Relaxed structures from a DFT study of the gas-phase addition MoO2(acac)2 + SiH2Cl2 → MoO(SiH2ClO)(acac)2Cl; acac: acetylacetonate

They can include metastable forms and fragments. Learned potentials proposed many of the starting structures.

A free molecule (10 C, 2 Cl, 16 H, 1 Mo, 6 O and 1 Si atoms, singlet), relaxed in ωB97X-D3(BJ):
36
pbc="F F F"
Mo -2.271 0.567 -0.789
C 3.748 0.55 -1.335
H 3.793 0.857 -2.392
H 3.529 1.453 -0.742
H 4.713 0.129 -1.024
C 2.644 -0.47 -1.13
O 2.877 -1.56 -0.629
C 1.293 -0.026 -1.529
H 1.146 1.039 -1.724
C 0.216 -0.833 -1.643
C 0.158 -2.322 -1.544
H 1.15 -2.77 -1.668
H -0.234 -2.604 -0.555
H -0.546 -2.703 -2.299
O -0.992 -0.257 -1.901
C 0.527 -1.122 2.397
H 0.981 -0.675 3.292
H -0.173 -1.922 2.672
H 1.332 -1.566 1.783
C -0.166 -0.104 1.538
O -1.078 -0.515 0.783
C 0.274 1.256 1.56
H 1.003 1.552 2.314
C -0.099 2.184 0.616
C 0.447 3.582 0.616
H 1.163 3.746 1.432
H -0.393 4.288 0.715
H 0.932 3.785 -0.351
O -0.913 1.945 -0.376
Cl -3.325 1.49 1.091
O -3.089 1.403 -1.947
O -3.339 -0.931 -0.572
Si -3.801 -1.98 0.607
H -3.555 -1.434 1.949
H -5.22 -2.314 0.375
Cl -2.729 -3.717 0.412

The reactants' complex (10 C, 2 Cl, 16 H, 1 Mo, 6 O and 1 Si atoms, singlet), relaxed in ωB97X-D3(BJ):
36
pbc="F F F"
Mo -1.157 0.494 1.337
C 0.625 -0.801 -2.631
H -0.127 -0.442 -3.353
H 1.023 -1.76 -2.988
H 1.424 -0.048 -2.576
C -0.051 -0.92 -1.29
O -0.236 0.147 -0.655
C -0.487 -2.194 -0.835
H -0.266 -3.068 -1.447
C -1.282 -2.363 0.283
C -1.836 -3.71 0.653
H -1.519 -3.959 1.677
H -2.936 -3.653 0.655
H -1.51 -4.496 -0.04
O -1.643 -1.417 1.09
C 3.078 -1.009 1.803
H 3.041 -1.341 2.852
H 2.905 -1.895 1.174
H 4.068 -0.586 1.587
C 1.961 -0.024 1.568
O 0.793 -0.452 1.75
C 2.261 1.307 1.178
H 3.305 1.588 1.04
C 1.293 2.288 1.035
C 1.663 3.707 0.704
H 1.268 4.373 1.486
H 1.176 3.987 -0.242
H 2.749 3.843 0.616
O 0.022 2.102 1.176
O -2.486 1.209 0.599
O -1.483 0.57 2.97
Cl -3.452 2.482 -3.973
Si -3.087 1.784 -2.066
H -4.145 2.334 -1.212
H -1.709 2.18 -1.754
Cl -3.246 -0.258 -2.17

A free molecule (10 C, 2 Cl, 16 H, 1 Mo, 6 O and 1 Si atoms, singlet), relaxed in ωB97X-V:
36
pbc="F F F"
Mo -2.27 0.572 -0.759
C 3.77 0.536 -1.388
H 3.797 0.854 -2.443
H 3.566 1.436 -0.782
H 4.739 0.108 -1.097
C 2.666 -0.481 -1.171
O 2.906 -1.576 -0.684
C 1.307 -0.031 -1.54
H 1.16 1.036 -1.736
C 0.223 -0.835 -1.628
C 0.162 -2.326 -1.526
H 1.151 -2.777 -1.668
H -0.214 -2.608 -0.528
H -0.557 -2.705 -2.27
O -0.988 -0.255 -1.865
C 0.542 -1.093 2.441
H 0.997 -0.639 3.333
H -0.162 -1.889 2.725
H 1.347 -1.547 1.832
C -0.15 -0.08 1.573
O -1.062 -0.496 0.818
C 0.29 1.283 1.587
H 1.021 1.585 2.338
C -0.091 2.204 0.636
C 0.449 3.604 0.62
H 1.173 3.778 1.428
H -0.393 4.308 0.72
H 0.925 3.801 -0.355
O -0.913 1.953 -0.349
Cl -3.333 1.497 1.125
O -3.087 1.407 -1.919
O -3.335 -0.932 -0.542
Si -3.873 -2.035 0.556
H -3.703 -1.535 1.933
H -5.276 -2.356 0.225
Cl -2.785 -3.762 0.358
